At the r2SCAN level, intermetallic MnNi2Pt6 (C2/m) shows a Mn-projected spin moment magnitude from a calculation with spin-orbit coupling of 3.91 Bohr magnetons and a Ni-projected spin moment magnitude from a calculation with spin-orbit coupling of 1.00 Bohr magnetons.

At the r²SCAN+rVV10 level, C4H12ORe (C2/c) shows a Re-projected spin moment magnitude from a calculation with spin-orbit coupling of 0.36 Bohr magnetons.